Simulation summary

crystal	space group	system	functional	remark	result
Si₂Se	-	Bi_Se in a sheet, 1/16 substitution	r²SCAN+rVV10	-	net spin moment of the cell 1 μB; largest spin moment on one atom 0.315 μB
AlGa₅AsSb₅	Pm	Fᵢ⁰, 24-atom supercell	HSE06	doubtful	net spin moment of the cell 0.500 μB; largest spin moment on one atom 0.089 μB
Rb₂Sb₂SSe₃	P1	Br_Se (site 2 of 3), 1/12 substitution	r²SCAN+D3(BJ)	-	net spin moment of the cell 1 μB; largest spin moment on one atom 0.300 μB
cubic InN	-	Ni_In, dopant: Ni, 3.7%	LDA	doubtful: the moment doesn't fit the electron count, so bands are partly filled on this k-mesh	net spin moment of the cell 2.75 μB; largest spin moment on one atom 1.531 μB
Li2O	Fm-3m	As substituting for O, 1 in 16	LDA	-	net spin moment of the cell 1 μB; largest spin moment on one atom 0.412 μB
Ba8AgAs5	I-4	neutral Ag-on-As antisite (site 2 of 2), 28-atom cell	r²SCAN50	-	net spin moment of the cell 2 μB; largest spin moment on one atom 0.049 μB
MoZnO₄	C2/m	F_O (site 3 of 5), 1/16 substitution	r2SCAN	-	net spin moment of the cell 1 μB; largest spin moment on one atom 0.429 μB
CuO	P4₂/mmc	Cr_Cu, 1/16 substitution	HSE06	-	net spin moment of the cell 3 μB; largest spin moment on one atom 3.051 μB
alpha-V₂O₅	Pmmn	Mn_V, 1/8 substitution	r²SCAN+rVV10	-	net spin moment of the cell 2 μB
Bi₂CdK₄	R-3m	V_Bi⁰, 28-atom supercell	PBEsol	doubtful	net spin moment of the cell 0.215 μB; largest spin moment on one atom 0.005 μB
NiFeCoO₄	Imma	V_Ni⁰, 28-atom supercell	vdW-DF2	doubtful: the moment doesn't fit the electron count, so bands are partly filled on this k-mesh	net spin moment of the cell 13.87 μB; largest spin moment on one atom 3.469 μB
CsBrF₆	R-3m	Te_Br, 1/4 substitution	LDA	-	net spin moment of the cell 1 μB; largest spin moment on one atom 0.220 μB
stannite ZnCu₂GeS₄	-	Fe_Ge, 1/4 substitution	r²SCAN+rVV10	-	net spin moment of the cell 4.011 μB; largest spin moment on one atom 3.544 μB
NbAlSr₂O₆	Fm-3m	Ru_Al, 1/4 substitution	vdW-DF-cx	-	net spin moment of the cell 1 μB; largest spin moment on one atom 0.709 μB
In₂TlCsI₄	P2/m	V_Cs⁰, 32-atom supercell	PBEsol	-	net spin moment of the cell 1 μB; largest spin moment on one atom 0.325 μB
RhZnF₆	R-3	Mo_Rh, 1/4 substitution	r2SCAN	-	net spin moment of the cell 1 μB; largest spin moment on one atom 0.643 μB